Calculated properties

CuZn2Ga (space group Pmmn) by DFT (r2SCAN) -> ωp 7.50 eV, r.m.s. Fermi speed 11.8 ×10⁵ m/s, bulk resistivity × electron mean free path 10.9 ×10⁻¹⁶ Ω m², minimum plasma frequency 6.66 eV, ωp,max 8.01 eV, ρλ along the most favorable axis 9.56 ×10⁻¹⁶ Ω m²
Sc2HfS4 (space group Cmmm) by DFT (r2SCAN) -> ωp 4.19 eV, r.m.s. Fermi speed 5.62 ×10⁵ m/s, bulk resistivity × electron mean free path 16.7 ×10⁻¹⁶ Ω m², minimum plasma frequency 3.86 eV, ωp,max 4.64 eV, ρλ along the most favorable axis 14.2 ×10⁻¹⁶ Ω m²
Zr5Sn3Se (space group P63/mcm) by DFT (r2SCAN) -> ωp 2.34 eV, r.m.s. Fermi speed 3.46 ×10⁵ m/s, bulk resistivity × electron mean free path 34.5 ×10⁻¹⁶ Ω m², minimum plasma frequency 1.99 eV, ωp,max 2.93 eV, ρλ along the most favorable axis 22.7 ×10⁻¹⁶ Ω m²
MnCoRh2 (space group P4/mmm) by DFT (r2SCAN) -> ωp 5.47 eV, r.m.s. Fermi speed 4.96 ×10⁵ m/s, bulk resistivity × electron mean free path 9.54 ×10⁻¹⁶ Ω m², minimum plasma frequency 5.29 eV, ωp,max 5.80 eV, ρλ along the most favorable axis 8.12 ×10⁻¹⁶ Ω m²
Y2Ni3Rh (space group R-3m) by DFT (r2SCAN) -> ωp 3.70 eV, r.m.s. Fermi speed 2.84 ×10⁵ m/s, bulk resistivity × electron mean free path 11.2 ×10⁻¹⁶ Ω m², minimum plasma frequency 3.69 eV, ωp,max 3.70 eV, ρλ along the most favorable axis 11.1 ×10⁻¹⁶ Ω m²
RhPd3 (space group I4/mmm) by DFT (r2SCAN) -> ωp 6.04 eV, r.m.s. Fermi speed 5.08 ×10⁵ m/s, bulk resistivity × electron mean free path 8.05 ×10⁻¹⁶ Ω m², minimum plasma frequency 5.17 eV, ωp,max 6.43 eV, ρλ along the most favorable axis 7.21 ×10⁻¹⁶ Ω m²
CoNiPd6 (space group P4/mmm) by DFT (r2SCAN) -> ωp 5.89 eV, r.m.s. Fermi speed 4.09 ×10⁵ m/s, bulk resistivity × electron mean free path 7.93 ×10⁻¹⁶ Ω m², minimum plasma frequency 5.84 eV, ωp,max 5.92 eV, ρλ along the most favorable axis 7.86 ×10⁻¹⁶ Ω m²
Sr3Mg2As4 (space group C2/m) by r2SCAN+rVV10 -> ωp 0.84 eV, r.m.s. Fermi speed 2.89 ×10⁵ m/s, bulk resistivity × electron mean free path 216 ×10⁻¹⁶ Ω m², minimum plasma frequency 0.30 eV, ωp,max 1.09 eV, ρλ along the most favorable axis 133 ×10⁻¹⁶ Ω m²
BaPd3As (space group P4/nmm) by DFT (r2SCAN) -> ωp 2.92 eV, r.m.s. Fermi speed 3.62 ×10⁵ m/s, bulk resistivity × electron mean free path 22.4 ×10⁻¹⁶ Ω m², minimum plasma frequency 2.88 eV, ωp,max 2.99 eV, ρλ along the most favorable axis 19.7 ×10⁻¹⁶ Ω m²
BaSi6 (space group Im-3m) by DFT (r2SCAN) -> ωp 4.02 eV, r.m.s. Fermi speed 6.80 ×10⁵ m/s, bulk resistivity × electron mean free path 21.7 ×10⁻¹⁶ Ω m²
In2Ga2Sn (space group C2/m) by DFT (r2SCAN) -> ωp 5.13 eV, r.m.s. Fermi speed 8.23 ×10⁵ m/s, bulk resistivity × electron mean free path 16.4 ×10⁻¹⁶ Ω m², minimum plasma frequency 4.41 eV, ωp,max 5.84 eV, ρλ along the most favorable axis 13.4 ×10⁻¹⁶ Ω m²
Ti5TaIr6 (space group Immm) by DFT (r2SCAN) -> ωp 3.52 eV, r.m.s. Fermi speed 3.52 ×10⁵ m/s, bulk resistivity × electron mean free path 17.3 ×10⁻¹⁶ Ω m², minimum plasma frequency 3.46 eV, ωp,max 3.56 eV, ρλ along the most favorable axis 15.0 ×10⁻¹⁶ Ω m²
ordered Sr0.75Ca0.25Sn4 (space group Imm2) by DFT (r2SCAN) -> ωp 5.05 eV, r.m.s. Fermi speed 7.43 ×10⁵ m/s, bulk resistivity × electron mean free path 15.7 ×10⁻¹⁶ Ω m², minimum plasma frequency 4.28 eV, ωp,max 5.81 eV, ρλ along the most favorable axis 12.6 ×10⁻¹⁶ Ω m²
HfNbMo (space group I4mm) by DFT (r2SCAN) -> ωp 5.29 eV, r.m.s. Fermi speed 4.02 ×10⁵ m/s, bulk resistivity × electron mean free path 7.89 ×10⁻¹⁶ Ω m², minimum plasma frequency 3.78 eV, ωp,max 5.91 eV, ρλ along the most favorable axis 6.44 ×10⁻¹⁶ Ω m²
TiNbGe (space group I4/mmm) by DFT (r2SCAN) -> ωp 4.21 eV, r.m.s. Fermi speed 4.61 ×10⁵ m/s, bulk resistivity × electron mean free path 13.4 ×10⁻¹⁶ Ω m², minimum plasma frequency 3.65 eV, ωp,max 4.46 eV, ρλ along the most favorable axis 12.3 ×10⁻¹⁶ Ω m²
CoIr (space group I41/amd) by DFT (r2SCAN) -> ωp 5.59 eV, r.m.s. Fermi speed 4.04 ×10⁵ m/s, bulk resistivity × electron mean free path 6.90 ×10⁻¹⁶ Ω m², minimum plasma frequency 5.23 eV, ωp,max 5.76 eV, ρλ along the most favorable axis 6.63 ×10⁻¹⁶ Ω m²